| formula | space group | case | theory | Bader charge on Re in the most stable configuration [e] | m_Re, lowest-energy state [μB] | defect relaxation volume in the ground state [Å3] | shortest Re–N interatomic distance in the most stable configuration [Å] | shortest Re–Ta interatomic distance in the most stable configuration [Å] |
|---|---|---|---|---|---|---|---|---|
| Ta5N6 | P63/mcm | Re hopping between interstitial positions | r²SCAN | 1.14 | 0 | 7.3 | 2.10 | 2.67 |